Calculated properties

| Compound | Space group | System | Functional | Remark | Result | observed |
|---|---|---|---|---|---|---|
| Zr$_2$HfMg$_2$ | #139 | - | DFT (r2SCAN) | - | volume 22.6 Å³/atom | - |
| Zr2Si | P-62m | (11-20) surface | DFT (r2SCAN) | - | surface energy per unit area 2.04 J/m² | - |
| Pt$_2$NiLiO$_6$ | #12 | - | DFT (r2SCAN) | - | calculated VBM–CBM gap 0.99 eV | - |
| Zr$_4$N$_5$ | #87 | neutral N-site vacancy, μ_N at the N-rich limit | DFT (r2SCAN) | - | formation enthalpy 2.89 eV | - |
| Hg8Zn3RuTe12 | P1 | - | r2SCAN+rVV10 | - | E$_{form}$ -0.17 eV per atom | - |
| PdMg$_4$Ca$_7$O$_{12}$(11$\bar{2}$0) surface | #156 | - | DFT (r2SCAN) | - | surface energy per unit area 1.00 J/m² | - |
| SnCdAg$_2$Te$_4$ | #82 | - | r2SCAN+rVV10 | - | volume 33.4 Å³/atom | - |
| Tb$_5$Se$_4$ | #166 | - | DFT (r2SCAN) | - | E$_{form}$ -1.79 eV per atom | - |
| V$_5$K$_3$O$_{14}$ | #157 | - | DFT (r2SCAN) | - | net magnetization 0.00 μB per atom | - |
| cubic SnBaO$_3$ | - | - | r2SCAN, Reuss's bound at 300 K | - | r2SCAN Reuss-averaged bulk modulus at room temperature 150.8 GPa | bulk modulus = 146 GPa (cubic, ceramic) |
| WC-type VN(10$\bar{1}$0) surface | - | slab: large | RPBE | - | E$_{ads}$(N) from RPBE -0.99 eV | - |
| Ti2Co7 | Fmmm | - | DFT (r2SCAN) | - | mean E$_{vac}$ for a set of vacancies 1.14 eV | - |
| Sn$_4$In$_{11}$ | #136 | - | DFT (r2SCAN) | - | E$_{form}$ 0.09 eV per atom | - |
| Hf3CN2 | Immm | (010) surface | DFT (r2SCAN) | on (010), N next to Hf, H to C | energy of dissociatively adsorbed NH$_3$ with adjacent fragments, using the r²SCAN functional -0.60 eV | - |
| CdMg$_2$Se$_3$ | #9 | - | r2SCAN+rVV10 | - | volume 26.8 Å³/atom | - |
| Nb$_7$Ti(114) surface | #139 | - | DFT (r2SCAN) | - | workfunction 4.57 eV | - |